Relaxed structures from a DFT study of interstitial O near the interface of SiO2 on 4H-SiC(11-20)

They can include metastable forms and reference structures, such as a clean host or a free molecule. Learned potentials proposed many of the starting structures, and made any amorphous part.

A periodic cell (C160H8O115Si212), relaxed in HSE06:
495
Lattice="10.6618 10.0772 0 -10.6618 10.0772 0 0.455 0.5969 26.1351" pbc="T T T"
C 4.448 7.085 0.491
C -2.565 12.148 0.521
Si 4.54 5.186 0.642
C -4.254 9.473 0.61
Si -7.869 10.219 0.623
Si 2.783 10.215 0.646
C -7.848 12.145 0.581
C 2.822 12.132 0.608
C 8.042 12.075 0.593
C -6.121 7.039 0.659
Si -4.322 7.568 0.665
Si -2.553 10.248 0.719
Si -4.373 12.693 0.707
C -4.4 14.532 0.718
Si 4.569 15.222 0.731
Si 1.021 2.648 0.783
C 0.93 4.535 0.786
Si -0.758 5.322 0.791
C -0.655 7.194 0.755
C -9.594 9.514 0.765
C 1.054 9.498 0.78
Si 8.077 10.16 0.837
Si 1.018 12.707 0.774
Si 6.301 12.73 0.835
C 0.903 14.606 0.778
Si -0.786 15.435 0.793
C -0.634 17.306 0.777
C -4.334 4.53 0.856
Si 1.123 7.653 0.915
Si 1.163 17.746 0.902
C 6.67 8.966 1.331
O 6.914 6.59 1.698
Si -1.656 12.782 2.133
Si -1.65 2.69 2.166
C 3.688 4.568 2.212
C -3.407 7.075 2.236
Si -1.637 7.749 2.246
Si 3.747 7.705 2.183
C -6.997 9.598 2.196
C -1.658 9.638 2.239
C 3.682 9.599 2.209
Si -5.223 10.195 2.159
Si 0.113 10.238 2.243
C -5.209 12.082 2.248
Si -6.963 12.748 2.171
Si 3.696 12.705 2.211
Si -3.498 15.121 2.2
Si 0.187 0.224 2.262
C 0.142 2.089 2.285
C -1.644 4.591 2.277
Si -3.421 5.19 2.332
Si 1.911 5.161 2.288
Si -6.947 7.693 2.25
C 7.273 7.827 2.27
C 9.118 9.761 2.323
Si 5.482 10.119 2.346
C 5.459 12.037 2.316
C 0.108 12.125 2.265
C 3.676 14.599 2.251
C -1.679 14.692 2.264
Si 1.898 15.225 2.287
Si -1.51 17.994 2.304
C 1.997 7.028 2.363
C 1.978 17.098 2.379
C 4.643 7.125 3.746
C -4.311 9.601 3.726
C -7.858 12.143 3.736
C -2.535 12.154 3.72
Si 1.025 2.696 3.81
C -4.325 4.556 3.836
C 1.023 4.571 3.826
Si -0.752 5.203 3.809
Si 4.584 5.219 3.755
C -6.057 7.088 3.78
C -0.745 7.105 3.784
Si -4.29 7.716 3.771
Si 1.042 7.714 3.819
C -9.606 9.616 3.793
C 1.025 9.604 3.775
Si -7.843 10.246 3.759
Si 2.799 10.236 3.766
Si -2.543 10.259 3.762
Si 8.15 10.31 3.843
C 2.782 12.128 3.761
C 8.135 12.184 3.767
Si -4.32 12.738 3.771
Si 6.342 12.741 3.827
Si 1.001 12.753 3.8
C -4.319 14.644 3.788
C 0.997 14.637 3.817
Si -0.775 15.293 3.8
Si 4.567 15.265 3.79
C -0.735 17.198 3.813
Si 1.052 17.8 3.84
Si 6.368 7.878 3.91
C 6.35 9.72 3.949
Si 0.151 0.175 5.332
C 0.135 2.067 5.338
Si -1.639 2.705 5.319
C -1.641 4.587 5.343
C 3.696 4.587 5.301
Si -3.422 5.205 5.348
Si 1.921 5.212 5.339
C -3.408 7.1 5.314
C 1.931 7.106 5.346
C 7.266 7.109 5.348
Si -6.959 7.722 5.314
Si -1.636 7.729 5.317
Si 3.706 7.736 5.298
C -6.963 9.613 5.3
C -1.651 9.621 5.301
C 3.683 9.624 5.321
Si -5.193 10.24 5.287
Si 0.129 10.243 5.315
C -5.196 12.135 5.311
C 0.12 12.135 5.331
Si -6.971 12.769 5.285
Si -1.652 12.77 5.29
Si 3.668 12.772 5.315
C -1.65 14.661 5.328
C 3.672 14.657 5.325
Si -3.422 15.29 5.32
Si 1.901 15.283 5.34
Si -1.626 17.819 5.347
C 9.033 9.632 5.351
Si 5.442 10.303 5.412
C 5.442 12.176 5.376
C 1.927 17.178 5.361
Si 4.582 5.213 6.844
C -6.073 7.104 6.845
C 4.59 7.109 6.837
Si -4.298 7.728 6.846
C -4.306 9.617 6.832
Si -7.854 10.25 6.84
Si -2.533 10.251 6.841
C -7.86 12.146 6.829
C -2.537 12.146 6.835
C 2.784 12.144 6.85
Si -4.312 12.767 6.849
Si 1.024 2.693 6.869
C -4.309 4.59 6.884
C 1.029 4.582 6.872
Si -0.746 5.217 6.867
C -0.742 7.111 6.854
Si 1.033 7.732 6.868
Si 6.362 7.738 6.878
C -9.629 9.621 6.867
C 1.014 9.619 6.858
C 6.353 9.628 6.906
Si 2.786 10.25 6.854
Si 8.13 10.26 6.88
C 8.124 12.154 6.858
Si 1.009 12.766 6.869
Si 6.347 12.786 6.89
C -4.307 14.657 6.853
C 1.017 14.654 6.873
Si -0.755 15.29 6.863
Si 4.575 15.288 6.859
C -0.74 17.186 6.872
Si 1.035 17.809 6.88
C 0.129 2.072 8.411
Si -1.646 2.698 8.397
C -1.637 4.585 8.396
C 3.694 4.581 8.383
Si -3.412 5.219 8.405
Si 1.92 5.213 8.403
C -3.405 7.111 8.382
C 1.924 7.109 8.398
C 7.256 7.106 8.398
Si -6.962 7.729 8.377
Si -1.632 7.735 8.387
Si 3.697 7.732 8.375
C -6.971 9.618 8.378
C -1.648 9.623 8.38
C 3.683 9.62 8.39
C 9.021 9.623 8.404
Si -5.198 10.25 8.375
Si 0.125 10.254 8.395
Si 5.459 10.254 8.423
C -5.201 12.145 8.387
C 0.122 12.146 8.41
C 5.455 12.149 8.419
Si -6.977 12.768 8.37
Si -1.651 12.77 8.384
Si 3.677 12.768 8.387
C -1.642 14.658 8.391
C 3.688 14.656 8.394
Si -3.416 15.289 8.392
Si 1.914 15.288 8.405
C 1.925 17.184 8.404
Si -1.632 17.812 8.402
Si 0.135 20.332 8.402
C -4.3 4.583 9.94
C 1.033 4.582 9.941
Si -0.741 5.215 9.923
Si 4.587 5.209 9.92
C -6.065 7.102 9.898
C -0.734 7.11 9.918
C 4.595 7.103 9.897
Si -4.292 7.734 9.913
Si 1.035 7.735 9.929
Si 6.369 7.733 9.927
C -9.644 9.627 9.938
C -4.314 9.623 9.914
C 1.012 9.627 9.933
C 6.348 9.622 9.948
Si -7.867 10.248 9.915
Si 2.788 10.248 9.925
Si -2.539 10.253 9.915
Si 8.125 10.254 9.935
C -7.872 12.141 9.898
C -2.544 12.147 9.921
C 2.783 12.14 9.911
C 8.12 12.149 9.933
Si -4.318 12.769 9.932
C -4.301 14.657 9.928
C 1.028 14.658 9.942
Si -0.745 15.29 9.921
Si 4.586 15.286 9.927
C -0.734 17.185 9.927
Si 1.036 17.812 9.934
Si 1.016 2.695 9.953
Si 1.011 12.771 9.953
Si 6.344 12.773 9.953
C -3.376 7.111 11.438
C 7.285 7.108 11.446
Si -6.953 7.718 11.424
Si 3.706 7.719 11.425
C -6.981 9.608 11.45
C -1.654 9.628 11.448
Si -5.218 10.257 11.448
Si -6.993 12.762 11.427
Si 3.666 12.763 11.439
C 0.112 2.086 11.513
Si -1.658 2.697 11.466
C -1.625 4.585 11.454
C 3.698 4.567 11.453
Si -3.401 5.214 11.465
Si 1.933 5.215 11.473
C 1.933 7.109 11.455
Si -1.607 7.742 11.454
C 3.678 9.609 11.46
C 9.011 9.627 11.464
Si 0.119 10.264 11.472
Si 5.442 10.258 11.471
C -5.218 12.148 11.472
C 0.109 12.163 11.512
C 5.443 12.15 11.491
Si -1.66 12.773 11.459
C 3.697 14.644 11.459
C -1.628 14.66 11.451
Si -3.403 15.289 11.46
Si 1.931 15.291 11.475
C 1.934 17.185 11.457
Si -1.608 17.817 11.463
Si 0.123 20.341 11.478
C -6.004 7.04 12.889
C 4.654 7.041 12.892
Si -4.273 7.746 12.945
C -7.928 12.116 12.903
C 2.731 12.117 12.915
C -4.28 4.576 13.016
C 1.083 4.626 13.043
Si -0.708 5.238 12.964
Si 4.6 5.164 12.995
C -0.704 7.12 12.994
Si 6.386 7.746 12.953
Si 1.076 7.75 13.003
C -4.355 9.635 12.977
C 0.998 9.627 13.004
C 6.306 9.636 12.997
Si -7.894 10.237 12.981
Si -2.578 10.233 12.978
Si 2.763 10.238 12.99
Si 8.085 10.233 12.993
C -2.578 12.129 12.987
C 8.085 12.13 12.995
Si -4.332 12.768 13.026
Si 6.331 12.77 13.042
C -4.282 14.651 13.011
C 1.081 14.703 13.044
Si 4.601 15.241 12.999
Si -0.71 15.313 12.964
C -0.703 17.195 13.001
Si 1.078 17.826 13.005
C 1.002 19.702 13.009
Si 1.017 2.728 13.062
Si 1.014 12.807 13.063
Si -1.682 2.738 14.437
Si -6.795 7.688 14.383
Si 3.86 7.69 14.386
Si -7.091 12.676 14.421
Si 3.569 12.68 14.434
Si -1.687 12.815 14.434
C -1.622 4.618 14.47
Si -3.373 5.309 14.489
C -3.396 7.169 14.492
C 2.078 7.213 14.518
C 7.264 7.167 14.495
Si -1.637 7.708 14.516
C -6.942 9.53 14.472
C 3.713 9.531 14.484
C -1.675 9.564 14.457
C 8.991 9.562 14.47
Si 0.032 10.225 14.502
Si 10.701 10.22 14.513
C -5.304 12.123 14.55
C -1.626 14.694 14.468
Si -3.376 15.385 14.487
C 2.084 17.289 14.514
Si -1.638 17.783 14.523
C 0.062 2.043 14.596
C 3.726 4.502 14.573
Si 1.995 5.333 14.586
Si -5.214 10.227 14.564
Si 5.443 10.23 14.58
C 0.056 12.123 14.592
C 5.356 12.128 14.568
C 3.726 14.583 14.58
Si 1.994 15.411 14.587
H -2.169 9.939 15.361
H 8.499 9.936 15.375
H -7.783 12.168 15.622
H 2.874 12.174 15.633
O -5.898 7.277 15.72
O 4.757 7.271 15.72
O -4.228 5.016 15.847
O 0.965 5.065 15.812
O -0.958 6.929 15.837
O -7.602 9.489 15.776
O -4.46 9.476 15.818
O 0.56 9.471 15.849
O 3.055 9.481 15.79
O 6.196 9.472 15.83
O -5.182 12.773 15.843
O -4.233 15.092 15.846
O 0.961 15.142 15.811
O -0.961 17.003 15.844
Si -0.64 5.323 15.901
Si 1.78 8.413 15.943
O 5.467 12.78 15.863
Si -0.644 15.396 15.901
Si 1.796 18.486 15.939
O 0.566 19.535 15.858
O 0.33 2.441 15.985
Si -4.364 7.832 15.96
Si 6.29 7.827 15.96
O -2.214 12.428 15.954
O 8.452 12.432 15.957
O 0.325 12.515 15.982
Si -5.671 14.357 15.967
Si 4.989 14.37 15.979
Si -0.983 2.822 16.936
Si -0.987 12.895 16.934
O -1.054 4.44 17.207
O -1.059 14.513 17.205
O 1.646 7.609 17.323
O 1.714 17.663 17.311
O 4.351 4.579 17.403
O -3.723 7.503 17.418
O 6.927 7.494 17.414
O 4.363 14.7 17.417
O -1.007 2.089 18.337
O -1.008 12.165 18.338
Si 1.728 7.771 18.922
Si -3.49 8.115 18.912
Si 7.142 8.115 18.904
Si 1.763 17.849 18.909
O 8.614 8.802 18.988
O -2.045 8.854 18.976
Si -6.125 14.303 18.957
Si 4.547 14.322 18.967
O 5.848 9.076 19.123
O -7.322 7.99 19.209
O 3.306 8.022 19.176
O -4.791 9.049 19.162
O 4.005 12.842 19.212
O -6.707 12.849 19.253
O -4.565 14.323 19.338
O 0.66 18.987 19.256
O 0.634 8.887 19.353
O 6.11 14.362 19.35
O -6.967 10.392 19.579
O 3.667 10.412 19.648
O 1.397 6.431 19.777
Si -6.249 9.002 19.849
Si 4.394 9.013 19.826
O 1.411 16.541 19.801
Si -1.36 2.079 19.908
O 3.738 5.277 19.856
Si -1.358 12.182 19.911
O 3.726 15.326 19.9
Si -0.818 9.194 19.999
Si -0.78 19.242 19.953
O -3.459 7.062 20.128
O 7.108 7.054 20.11
Si -7.372 11.774 20.224
Si 3.275 11.832 20.21
O 1.692 12.116 20.212
O -2.908 12.499 20.177
O 7.755 12.501 20.176
O 1.699 1.93 20.265
O -0.96 10.729 20.438
O 9.687 10.691 20.405
Si -3.809 13.744 20.645
Si 6.869 13.758 20.645
Si 2.448 5.651 20.739
O -0.517 13.274 20.744
O -0.502 3.147 20.755
Si 2.455 15.77 20.781
Si 0.987 2.927 21.315
O -2.924 4.855 21.309
Si 0.974 13.068 21.304
O -2.964 14.937 21.303
O -0.748 18.422 21.339
O 1.736 4.353 21.36
O -0.923 8.406 21.396
O 4.583 8.604 21.371
O -6.078 8.651 21.416
O 1.697 14.503 21.414
Si -3.478 6.34 21.574
Si -3.508 16.428 21.562
O -6.919 11.796 21.769
O 3.675 11.949 21.766
O -4.874 13.308 21.756
O 5.801 13.356 21.766
O 3 6.559 21.957
O 3.026 16.681 21.996
O -4.992 6.376 22.157
O 5.664 6.38 22.212
Si 4.364 7.339 22.343
Si -6.255 7.364 22.379
Si 4.986 12.281 22.626
O -2.492 17.095 22.616
O -2.524 6.966 22.715
Si -5.673 12.26 22.664
Si -1.577 18.414 22.717
O 1.019 2.264 22.799
Si -1.664 8.326 22.82
O 8.137 9.636 22.828
O 5.862 10.948 22.765
O 1.013 12.374 22.777
O -4.745 11.008 23.019
O -2.69 9.526 23.132
Si 7.101 10.512 23.696
O 4.211 7.894 23.839
O -6.281 7.868 23.91
Si -3.454 10.697 23.938
O -2.526 12.028 23.944
O -0.525 8.262 23.974
O -6.209 12.956 24.006
O -0.548 18.371 23.975
O -0.759 3.512 24.056
O 7.816 11.91 24.117
O 4.561 12.874 24.062
O -0.592 13.83 24.083
Si 0.785 3.05 24.193
Si 0.886 13.184 24.168
O 2.265 14.048 24.346
O 2.128 3.985 24.362
O -3.041 14.55 24.396
O -3.11 4.432 24.508
Si -1.988 13.321 24.75
Si -2.14 3.109 24.816
O 6.429 9.634 24.87
Si 3.572 3.644 25.1
Si 3.669 13.68 25.134
O 7.308 7.275 25.209
Si 3.774 8.336 25.309
Si -6.712 8.326 25.385
Si -0.372 8.951 25.42
O -4.179 10.402 25.387
Si -0.396 19.041 25.433
O 4.246 5.072 25.489
Si -2.891 5.69 25.54
O -3.215 7.315 25.496
O -6.795 9.963 25.494
O 3.786 9.981 25.47
O -1.547 10.057 25.532
O 4.345 15.109 25.54
Si -2.942 15.795 25.456
O 0.92 9.967 25.583
O 9.052 10.02 25.606
O 0.785 12.509 25.641
O 0.907 20.047 25.576
O 0.729 2.437 25.692
O -1.275 5.559 25.68
O 2.3 7.742 25.657
H -4.671 12.76 25.705
O -1.333 15.747 25.692
O 2.452 17.82 25.714
H 5.977 12.852 25.817
H 1.899 5.535 26.048
Si 6.514 8.486 26.042
H 1.885 15.594 26.039

A periodic cell (C160H8O115Si212, charge -1, net moment 1 μB), relaxed in HSE06:
495
Lattice="10.6618 10.0772 0 -10.6618 10.0772 0 0.455 0.5969 26.1351" pbc="T T T"
C 4.477 7.127 0.547
C -4.257 9.499 0.623
Si -7.879 10.227 0.633
C 2.825 12.146 0.616
C -7.85 12.151 0.597
C -2.563 12.176 0.558
C 8.077 12.152 0.584
Si 4.573 5.241 0.687
C -6.112 7.056 0.663
Si -4.319 7.591 0.67
Si 2.784 10.227 0.656
Si -2.559 10.273 0.74
Si 4.571 15.239 0.734
Si 1.012 2.631 0.793
C 0.924 4.526 0.801
Si -0.755 5.333 0.8
C -0.648 7.205 0.761
C -9.601 9.51 0.763
C 1.057 9.508 0.78
Si 8.007 10.24 0.76
Si 1.022 12.708 0.784
Si -4.338 12.824 0.787
Si 6.307 12.752 0.842
C 0.904 14.602 0.776
Si -0.79 15.434 0.778
C -0.586 17.289 0.787
C -4.333 4.556 0.855
O 7.312 7.23 0.92
Si 1.133 7.662 0.917
C 6.327 9.566 0.932
C -4.337 14.693 0.852
Si 1.18 17.742 0.907
Si 0.109 0.165 2.24
Si -1.656 2.707 2.158
C 3.686 4.571 2.228
C -3.403 7.091 2.239
Si 3.735 7.728 2.198
C -6.996 9.608 2.201
C -1.658 9.645 2.25
C 3.638 9.624 2.238
Si -5.223 10.219 2.165
Si 0.116 10.239 2.249
Si 3.681 12.746 2.221
Si -6.964 12.758 2.181
Si -1.64 12.789 2.155
C 0.11 2.049 2.285
C -1.644 4.605 2.286
Si -3.42 5.206 2.333
Si 1.912 5.164 2.296
C 7.403 7.061 2.338
Si -6.939 7.703 2.256
Si -1.632 7.758 2.252
C 9.001 9.646 2.266
Si 5.402 10.25 2.303
C -5.206 12.107 2.269
C 0.119 12.119 2.278
C 5.429 12.132 2.345
C 3.668 14.627 2.253
C -1.628 14.666 2.28
Si 1.894 15.236 2.289
Si -1.533 17.843 2.318
C 1.986 7.033 2.373
Si -3.402 15.258 2.35
C 1.994 17.105 2.389
C -4.313 9.609 3.733
C -7.868 12.141 3.741
C -2.533 12.153 3.737
C 8.122 12.161 3.748
Si 1.009 2.677 3.803
C -4.319 4.574 3.843
C 1.014 4.559 3.828
Si -0.754 5.205 3.814
Si 4.58 5.204 3.769
C -6.05 7.095 3.787
C -0.749 7.106 3.794
C 4.607 7.105 3.75
Si -4.287 7.725 3.775
Si 1.036 7.713 3.827
Si 6.366 7.759 3.753
C -9.632 9.608 3.779
C 1.009 9.602 3.791
C 6.336 9.633 3.829
Si -7.863 10.246 3.751
Si 2.776 10.239 3.776
Si -2.544 10.264 3.772
Si 8.112 10.265 3.789
C 2.778 12.132 3.77
Si -4.319 12.744 3.795
Si 1.005 12.751 3.809
Si 6.341 12.764 3.83
C -4.321 14.621 3.841
C 1.019 14.63 3.829
Si -0.743 15.281 3.814
Si 4.57 15.273 3.792
C -0.683 17.179 3.844
Si 1.068 17.794 3.85
Si 0.132 0.164 5.317
C 0.126 2.056 5.337
Si -1.649 2.688 5.304
C -1.645 4.577 5.343
C 3.688 4.575 5.314
Si 1.914 5.201 5.34
C -3.406 7.103 5.321
C 7.258 7.099 5.297
Si -6.953 7.722 5.319
Si -1.637 7.729 5.323
Si 3.7 7.723 5.294
C -6.975 9.611 5.298
C -1.656 9.619 5.313
C 3.677 9.613 5.316
C 9.015 9.62 5.323
Si -5.202 10.239 5.29
Si 0.121 10.241 5.323
Si 5.453 10.248 5.343
C -5.204 12.126 5.328
C 0.119 12.131 5.34
Si -6.978 12.761 5.29
Si -1.652 12.766 5.3
Si 3.677 12.758 5.311
C 3.686 14.648 5.33
C -1.644 14.652 5.338
Si -3.421 15.28 5.338
Si 1.915 15.277 5.345
Si -1.629 17.805 5.329
Si -3.419 5.209 5.351
C 1.923 7.095 5.352
C 5.452 12.14 5.359
C 1.944 17.172 5.371
Si 4.58 5.205 6.847
C 4.588 7.1 6.833
Si 6.364 7.724 6.836
C -4.313 9.613 6.838
Si -7.864 10.244 6.837
Si -2.54 10.248 6.846
Si 2.79 10.242 6.849
C -7.868 12.139 6.835
C -2.541 12.141 6.845
C 2.787 12.137 6.85
Si 1.017 2.685 6.866
C -4.307 4.577 6.882
C 1.024 4.573 6.876
Si -0.75 5.208 6.865
C -6.067 7.099 6.851
C -0.745 7.103 6.859
Si -4.298 7.726 6.85
Si 1.031 7.725 6.869
C -9.64 9.614 6.859
C 1.014 9.613 6.862
C 6.351 9.613 6.869
Si 8.126 10.247 6.855
C 8.123 12.142 6.851
Si -4.316 12.762 6.857
Si 1.012 12.762 6.87
Si 6.347 12.765 6.877
C 1.022 14.65 6.878
C -4.309 14.651 6.873
Si -0.752 15.285 6.864
Si 4.581 15.282 6.86
C -0.744 17.18 6.869
Si 1.033 17.802 6.875
C 0.126 2.065 8.411
Si -1.649 2.689 8.389
C -1.639 4.578 8.397
C 3.691 4.574 8.388
Si -3.413 5.21 8.402
Si 1.918 5.207 8.402
C -3.405 7.104 8.386
C 1.924 7.102 8.399
C 7.253 7.101 8.378
Si -6.963 7.724 8.376
Si -1.633 7.729 8.388
Si 3.699 7.724 8.368
C -6.977 9.613 8.377
C -1.65 9.618 8.384
C 3.683 9.612 8.386
C 9.016 9.617 8.392
Si -5.203 10.246 8.376
Si 0.125 10.248 8.395
Si 5.459 10.244 8.396
C -5.206 12.139 8.396
C 0.122 12.142 8.413
C 5.455 12.139 8.411
Si -6.982 12.763 8.371
Si -1.652 12.766 8.386
Si 3.678 12.761 8.382
C -1.641 14.653 8.395
C 3.69 14.651 8.396
Si -3.415 15.284 8.395
Si 1.916 15.283 8.405
C 1.924 17.179 8.405
Si -1.635 17.805 8.392
Si 0.129 20.325 8.393
C -4.3 4.577 9.939
C 1.031 4.577 9.943
Si -0.742 5.21 9.921
Si 4.586 5.204 9.92
C -6.066 7.098 9.899
C -0.734 7.105 9.92
C 4.595 7.098 9.895
Si -4.292 7.728 9.913
Si 1.036 7.73 9.928
Si 6.368 7.728 9.909
C -9.648 9.622 9.934
C -4.316 9.618 9.916
C 1.012 9.622 9.934
C 6.347 9.617 9.93
Si -7.871 10.243 9.912
Si -2.541 10.248 9.915
Si 2.789 10.243 9.919
Si 8.123 10.248 9.922
C -7.876 12.136 9.901
C -2.545 12.143 9.925
C 2.784 12.135 9.909
C 8.118 12.143 9.929
Si -4.32 12.765 9.934
Si 6.343 12.766 9.944
C -4.301 14.653 9.934
C 1.029 14.654 9.944
Si -0.745 15.286 9.92
Si 4.586 15.282 9.925
C -0.736 17.181 9.924
Si 1.034 17.807 9.93
Si 1.013 2.69 9.95
Si 1.011 12.767 9.952
C -3.375 7.106 11.439
C 7.284 7.106 11.437
Si -6.954 7.714 11.422
Si 3.707 7.715 11.421
C -6.983 9.605 11.448
C -1.654 9.624 11.449
Si -5.22 10.253 11.447
Si -6.995 12.759 11.428
Si 3.667 12.759 11.435
C 0.11 2.083 11.513
Si -1.659 2.693 11.461
C -1.625 4.581 11.453
C 3.698 4.564 11.456
Si -3.401 5.21 11.463
Si 1.932 5.211 11.473
C 1.933 7.106 11.456
Si -1.607 7.738 11.453
C 3.679 9.605 11.455
C 9.009 9.624 11.455
Si 0.12 10.261 11.47
Si 5.443 10.254 11.456
C -5.22 12.145 11.475
C 5.443 12.146 11.486
C 0.109 12.159 11.513
Si -1.661 12.77 11.458
C 3.697 14.641 11.459
C -1.627 14.658 11.452
Si -3.404 15.286 11.459
Si 1.931 15.289 11.473
C 1.934 17.182 11.455
Si -1.609 17.814 11.456
Si 0.121 20.338 11.473
C -6.003 7.037 12.888
C 4.654 7.039 12.89
Si -4.272 7.743 12.944
Si 6.387 7.744 12.943
C -7.93 12.114 12.906
C 2.732 12.115 12.912
C -4.28 4.574 13.015
C 1.084 4.625 13.045
Si -0.708 5.236 12.961
Si 4.6 5.162 12.995
C -0.703 7.118 12.995
Si 1.078 7.748 13.003
C -4.355 9.633 12.977
C 0.999 9.624 13.003
C 6.306 9.634 12.985
Si -7.895 10.235 12.978
Si -2.578 10.231 12.977
Si 2.765 10.236 12.984
Si 8.085 10.23 12.984
C -2.579 12.127 12.988
C 8.084 12.128 12.992
Si -4.333 12.767 13.026
Si 6.33 12.768 13.035
C -4.282 14.65 13.012
C 1.082 14.701 13.043
Si 4.601 15.239 12.997
Si -0.71 15.312 12.961
C -0.703 17.194 12.996
Si 1.078 17.824 13
C 1.001 19.701 13.006
Si 1.016 2.726 13.062
Si 1.014 12.804 13.061
Si -1.684 2.738 14.433
Si -6.795 7.688 14.38
Si 3.863 7.69 14.385
Si -7.091 12.676 14.423
Si 3.569 12.68 14.43
Si -1.688 12.815 14.432
C -1.622 4.618 14.467
Si -3.373 5.309 14.488
C -3.396 7.168 14.493
C 2.081 7.214 14.522
C 7.265 7.167 14.488
Si -1.637 7.708 14.514
C -6.943 9.529 14.468
C 3.715 9.531 14.477
C -1.674 9.563 14.457
C 8.99 9.561 14.463
Si 0.033 10.225 14.5
Si 10.7 10.218 14.509
C -5.305 12.123 14.55
C -1.626 14.694 14.467
Si -3.376 15.385 14.485
C 2.085 17.287 14.509
Si -1.637 17.782 14.516
C 0.059 2.042 14.596
C 3.727 4.502 14.577
Si 1.996 5.333 14.588
Si -5.215 10.227 14.561
Si 5.444 10.231 14.567
C 0.056 12.122 14.59
C 5.356 12.128 14.562
C 3.726 14.582 14.579
Si 1.995 15.41 14.584
H -2.168 9.938 15.36
H 8.497 9.935 15.367
H -7.781 12.168 15.625
H 2.876 12.174 15.631
O -5.897 7.279 15.719
O 4.764 7.279 15.72
O -4.228 5.017 15.847
O 0.964 5.067 15.814
O -0.957 6.932 15.836
O -7.604 9.488 15.771
O -4.461 9.478 15.816
O 0.562 9.474 15.848
O 3.058 9.488 15.784
O 6.2 9.48 15.818
O -5.178 12.772 15.842
O -4.23 15.094 15.846
O 0.962 15.141 15.809
O -0.959 17.004 15.838
Si -0.641 5.325 15.898
Si 1.785 8.419 15.945
O 5.471 12.779 15.857
Si -0.643 15.397 15.898
Si 1.797 18.483 15.933
O 0.565 19.53 15.854
O 0.323 2.443 15.985
Si -4.364 7.835 15.962
Si 6.298 7.836 15.954
O -2.214 12.43 15.953
O 8.446 12.435 15.953
O 0.324 12.515 15.981
Si -5.667 14.356 15.971
Si 4.991 14.368 15.977
Si -0.991 2.829 16.933
Si -0.988 12.897 16.933
O -1.061 4.447 17.202
O -1.058 14.516 17.202
O 1.657 7.632 17.335
O 1.725 17.651 17.301
O 4.363 4.575 17.409
O -3.725 7.519 17.422
O 6.95 7.519 17.402
O 4.366 14.701 17.414
O -1.022 2.107 18.337
O -1.012 12.171 18.337
Si 1.733 7.807 18.934
Si -3.492 8.141 18.914
Si 7.159 8.125 18.903
Si 1.781 17.86 18.897
O 8.632 8.809 19.01
O -2.044 8.874 18.979
Si -6.111 14.319 18.969
Si 4.553 14.341 18.969
O 5.864 9.085 19.124
O -7.304 8.011 19.183
O 3.31 8.059 19.192
O -4.788 9.085 19.157
O 3.968 12.882 19.23
O 0.68 19.006 19.218
O -6.645 12.847 19.271
O 6.12 14.352 19.336
O 0.632 8.924 19.354
O -4.555 14.378 19.36
O -6.983 10.404 19.61
O 3.708 10.446 19.647
O 3.712 5.28 19.841
O 1.395 6.473 19.791
Si 4.414 9.038 19.841
O 1.431 16.561 19.801
Si -1.351 2.096 19.915
Si -6.244 9.02 19.85
Si -1.359 12.211 19.912
O 3.757 15.375 19.892
Si -0.821 9.223 20.007
Si -0.744 19.259 19.952
O 7.108 7.039 20.077
O -3.472 7.09 20.131
Si -7.35 11.801 20.247
Si 3.283 11.847 20.234
O 1.693 12.09 20.246
O -2.905 12.542 20.178
O 7.764 12.51 20.202
O 1.728 1.995 20.264
O 9.728 10.712 20.388
O -0.974 10.757 20.445
Si 6.876 13.775 20.648
O -0.493 3.173 20.749
Si 2.45 5.689 20.748
O -0.501 13.304 20.725
Si -3.802 13.786 20.666
Si 2.476 15.787 20.779
Si 0.995 2.971 21.32
O -2.913 4.881 21.29
Si 0.98 13.08 21.309
O -2.949 14.966 21.332
O -0.651 18.456 21.342
O 1.72 4.407 21.381
O -0.924 8.439 21.404
O 4.599 8.643 21.387
O -6.067 8.653 21.41
O 1.732 14.503 21.389
Si -3.476 6.361 21.575
Si -3.496 16.465 21.558
O -6.905 11.822 21.793
O 3.697 11.964 21.784
O -4.871 13.341 21.767
O 5.796 13.405 21.768
O 3.022 6.597 21.95
O 3.035 16.691 22.003
O -4.986 6.384 22.164
O 5.673 6.41 22.191
Si -6.246 7.376 22.387
Si 4.384 7.373 22.364
O -2.463 17.175 22.548
Si 5.014 12.307 22.636
O -2.522 6.993 22.71
O 5.925 11 22.74
Si -5.658 12.293 22.687
Si -1.527 18.468 22.698
O 1.036 2.301 22.798
Si -1.666 8.354 22.83
O 8.253 9.741 22.751
O 0.987 12.408 22.788
O -4.721 11.045 23.027
O -2.689 9.553 23.153
Si 7.168 10.526 23.662
O -6.267 7.892 23.912
O 4.199 7.91 23.855
O -0.53 8.282 23.984
Si -3.439 10.736 23.961
O -2.498 12.054 23.973
O -6.188 12.978 24.034
O -0.553 18.371 23.993
O -0.732 3.562 24.057
O 7.847 11.938 24.139
O 4.576 12.892 24.07
O -0.596 13.871 24.128
Si 0.809 3.084 24.197
Si 0.876 13.21 24.187
O 2.269 14.054 24.347
O 2.158 4.009 24.38
O -3.098 4.47 24.495
O -3.078 14.541 24.488
O 6.516 9.511 24.707
Si -2.117 3.155 24.818
Si -1.992 13.353 24.802
O 7.006 7.158 24.962
Si 3.599 3.669 25.136
Si 3.673 13.691 25.142
Si 3.819 8.354 25.341
Si -6.703 8.342 25.392
Si -0.376 8.966 25.434
O -4.179 10.464 25.407
O 4.299 5.08 25.538
Si -2.89 5.717 25.543
O -3.211 7.345 25.496
O -6.796 9.977 25.501
O 3.811 10.002 25.485
O 4.345 15.124 25.544
Si -2.993 15.869 25.468
Si -0.404 19.035 25.46
O 0.921 9.972 25.585
O 9.059 10.03 25.599
O -1.549 10.077 25.554
O 0.787 12.513 25.648
O 0.914 20.031 25.572
O 0.744 2.436 25.679
O -1.274 5.591 25.686
O 2.336 7.754 25.678
O -1.366 15.825 25.684
O 2.474 17.818 25.719
H 5.986 12.872 25.826
H -4.662 12.965 25.768
H 1.896 15.588 26.043
H 1.899 5.519 26.063
Si 6.589 8.505 26.054
